DFT results

Formula, Space group, System, Theory, Remark, Cell spin magnetic moment [Bohr magnetons], Maximum site-projected spin moment [Bohr magnetons]
CoMoNbTi, F-43m, "Ni atom occupying a Co lattice site (Ni_Co), on 1 of 8 sublattice sites", SOGGA, doubtful, 0.010, 0.002